formula & symmetry & case & theory & remark & transition level ε(0/-1) measured from the VBM [eV] & transition level ε(0/-1) measured down from the CBM [eV] \\
\hline
wurtzite GaN & P63mc & Li on Ga's site next to Zn on Ga's site, net spin 1 μB at charge 0 and 2 μB at charge -1, in a metastable form at charge -1 & HISS & this method missed its lab check & 3.30 & 0.76 \\